DFT results

r2SCAN meta-GGA run on low-density a-InGaZnO4 (ρ = 5.53 g/cm³), Ga atom (bonded to 4 O; 2.67 Å from the defect) at interstitial H (charge -1; as a hydroxyl; nearest metals Ga at 2.4 Å, Zn at 2.5 Å, Ga at 2.7 Å, In at 2.9 Å and Zn at 3.0 Å) (remark: such values missed their lab check; a learned potential made the glass; metals trap two of the electrons, and in HSE06 such forms are almost never as stable as charge +1; includes a lasting rearrangement of the glass) finished: gallium-71 quadrupolar coupling C_Q = -16.3 MHz, quadrupolar asymmetry parameter η_Q = 0.63